Crystal & Space group & Case & Theory & Remark & Result \\
\hline
deprotonation of aqueous [Ga(H2O)6]³⁺ to give [Ga(OH)(H2O)5]²⁺ and H⁺ & - & - & PBE0-D3(BJ)/SMD//B3LYP-D4 with 12 explicit outer waters & the same calculation in ωB97M-V/SMD missed its lab check; the method's mean absolute error on like measurements is 2.2 log units; a structure keeps a stray imaginary mode & acid dissociation constant (pKa) at 25 °C 0.6 \\
amorphous GaZnO_x (Ga/Zn = 1/1) & - & Ga atom (bonded to 4 O; 3.73 Å from the defect) at an O vacancy holding one H (charge -1; as H on metal; the missing O was bonded to 2 Ga and 1 Zn; nearest metals Ga at 1.9 Å, Zn at 1.9 Å, Ga at 2.4 Å, Zn at 3.2 Å and Ga at 3.3 Å) & HSE06 on r2SCAN geometries & such values missed their lab check; a learned potential made the glass; metals trap two of the electrons, and in HSE06 such forms are almost never as stable as charge +1 & ⁷¹Ga QCC (C_Q) 15.9 MHz \\
amorphous Al2O3 with 7.2 OH per nm² & - & full inhibitor layer of octylphosphonic acid (bound by OctPO3H2 → OctPO3H2*), 1.11 nm² cell, 4.5 molecules per nm² & r2SCAN+rVV10 & this method missed its lab check on layers' densities and losses; one patch of a glass that a learned potential made; some protons have moved; the slab has a lower form & mean reaction energy per molecule -2.32 eV; reaction energy of putting back the most weakly held molecule -2.04 eV \\
dissociative electron capture by gaseous RuO(OH)2 to give Ru(OH)2 + O⁻ & - & - & ωB97M-V//ωB97X-D3(BJ) & not checked against measurements; a ground state's spin is unsure & thermodynamic threshold (T = 0 K) 3.01 eV \\
an extra Li atom in porous organosilicate glass (SiCOH) with two methyl groups to three Si & - & charge 0, mean over cells' lowest sites & r²SCAN & not checked against measurements; the glass is a bond-switching model & solution energy relative to bulk Li 1.00 eV; solution energy relative to a free Li atom -0.57 eV \\
PdSbSe & P213, no. 198 & r2SCAN-relaxed structure & r2SCAN + Boltzmann transport with a constant mean free path & not checked against measurements & transverse ordinary magnetoresistance Δρ/ρ_0 (three-axis mean, B × mean free path = 100 T·nm) 1.8 %; transverse ordinary magnetoresistance Δρ/ρ_0 (three-axis mean, B × mean free path = 1000 T·nm) 60 %; relative resistivity change from orbital motion in a longitudinal magnetic field, averaged over three axes at Bℓ = 100 T nm 0.86 %; relative resistivity change from orbital motion in a longitudinal magnetic field, averaged over three axes at Bℓ = 1000 T nm 24 % \\
SiO2(101) (α-cristobalite) with a trimethylsilyl (TMS) coverage of 2.4 nm⁻², bound through O, and an OH coverage of 2.4 nm⁻² & - & etch step (*O)Si(CH3)3 + HBr(g) → (*O)SiBr(CH3)2 + CH4(g) (HBr replacing CH3), in-plane supercell area: 1.63 nm2 & transition-state theory on ωB97M-V//r2SCAN+rVV10 with a CCSD(T) cluster correction & r2SCAN+rVV10 missed its lab check on barriers & log10(rate/s⁻¹) per free site, from the gas at 1 Torr and 25 °C -19.8; log10(rate/s⁻¹) per free site, from the gas at 1 Torr and 250 °C -10.3; log10(rate/s⁻¹) per free site, from the gas at 1 Torr and 600 °C -5.1; log10 k (k in s⁻¹) at 25 °C, starting from the adsorbed state -15.1; log10 k (k in s⁻¹) at 250 °C, starting from the adsorbed state -3.2; log10 k (k in s⁻¹) at 600 °C, starting from the adsorbed state 3.0 \\
an isolated pair of neutral Rb and Pt atoms & - & lowest electronic state found, classical scattering by the repulsive part of the potential, by centre-of-mass energy & scalar-relativistic CCSD(T) & not checked against measurements & momentum-transfer cross section at 100 eV 5.00 Å²; momentum-transfer cross section at 300 eV 3.30 Å²; momentum-transfer cross section at 1000 eV 1.91 Å²; momentum-transfer cross section at 3000 eV 1.05 Å² \\
reaction Ru(CF3C(O)CC(CF3)O)(hfac)* → Ru(hfac)* + CF3C(O)CC(CF3)O* on Ru(0001) & - & hfac: hexafluoroacetylacetonate & RPBE//rev-vdW-DF2 & this method puts whole depositions too far uphill & ΔE_rxn (species adsorbed separately) 0.18 eV \\
aqueous cleavage of the Si-Si bond of SiH3-SiH3 (a cluster model of silicon) by acid hydrolysis with H3O⁺ & - & microsolvated by 3 additional H2O, c(etchant) = 1 mol/L, direct path without an adduct & LC-ωPBE-D3(BJ)/SMD//B3LYP-D4 & this method missed its lab check; probably too high, as the hydronium must stay beside the bond & Gibbs free energy of association of the separated reactants into the reactant complex at 25 °C 31.1 kJ mol⁻¹; ΔG(separated reactants → TS, 25 °C) for concerted Si–O formation, Si–Si cleavage and 2 H transfers 180.9 kJ mol⁻¹; product-complex free energy at 25 °C, referenced to the free reactants -20.4 kJ mol⁻¹ \\
baddeleyite-type hafnium dioxide & - & F_O, 3-fold O site, q = +1, 1e20 cm⁻³ defects, no phonon-carrier scattering & r2SCAN + T-matrix and Boltzmann transport & this method missed its lab check on dopants that give free carriers; the defect's scattering is probably a little low; the host's anharmonic force constants fit less well than usual & mean phonon-defect scattering rate at 1.5 THz (force-constant perturbation only) 0.36 ns⁻¹; mean phonon-defect scattering rate at 2 THz (force-constant perturbation only) 1.2 ns⁻¹; mean phonon-defect scattering rate at 3 THz (force-constant perturbation only) 7.7 ns⁻¹; mean phonon-defect scattering rate at 4 THz (force-constant perturbation only) 19 ns⁻¹; mean phonon-defect scattering rate at 6 THz (force-constant perturbation only) 28 ns⁻¹; mean phonon-defect scattering rate at 8 THz (force-constant perturbation only) 46 ns⁻¹ \\
cubic diamond (carbon) & - & vacant C lattice site, charge +2, defect conc. 1E20 cm-3, w/o free-carrier scattering & HSE06 (partly with r2SCAN force constants) + T-matrix and Boltzmann transport & the same calculation in r2SCAN missed its lab check on dopants that give free carriers; from a small supercell, whose images affect the defect strongly; a lower structure may have been missed; this charge state may not be the stable one & reduction in lattice thermal conductivity at 300 K 73 %; thermal resistivity increment ΔW (300 K) 1.0 m K/kW \\